Computed values

According to DFT-PBEsol, Pt4CoRhCu8 (P2/m) has a density of states within about 0.4 eV of the Fermi level of 0.632 states/eV per atom, a spin polarisation near the Fermi level of -26.19 % and a largest spin moment on one atom of 1.630 μB.
According to HSE06@PBE, cesium hexafluorostannate(IV) (Fm-3m, No. 225) has a computed smallest direct gap of 8.062 eV.
According to evGW@r²SCAN, Ba3Te2O9 (R-3m, No. 166) has a computed band gap of 2.29 eV.
At the DFT (r2SCAN) level, NaYCo4O8 (F-43m, No. 216) (-2% biaxial strain in the (001) plane) (remark: doubtful) shows a mean electron mass of 1.12 m_e.
According to hybrid DFT (HSE06), Cu2CdGeSe2Te2 (P1, No. 1) (P1 order with 50% unlike pairs) has a computed band gap of 0.00 eV.
According to DD-r²SCANH, C4H4N2O3 (P-1, No. 2) (at 3 GPa) has a computed band gap of 4.88 eV.
According to DFT (r2SCAN), HfNbSi4C6 (Cm, No. 8) has a density of states within about 0.4 eV of the Fermi level of 0.298 states/eV per atom.
According to r²SCAN+D3(BJ)-ATM, YGaSnSi (P4/mmm, No. 123) (+1% biaxial strain in the (110) plane) has a computed band gap of 0.00 eV.
At the DFT (LDA) level, Sr3Al2In4 (C2/m, No. 12) shows an energy of formation of -0.48 eV/atom.
According to DFT-PBEsol, FeCo2Ni (P4/mmm, No. 123) has a longitudinal speed of sound in a polycrystal of 6.401 km/s, a transverse speed of sound in a polycrystal of 3.430 km/s and an elastic Debye temperature of 519.4 K.
At the DFT-PBEsol level, Ti2FeIr2PdZnGa (I212121) (-2.4% uniaxial strain along [100]) shows a computed band gap of 0.00 eV.
At the SOGGA level, Cs2Hg2Br2I3Cl (Pm) (-0.8% uniaxial strain along [001]) shows a mean electron mass of 0.56 m_e.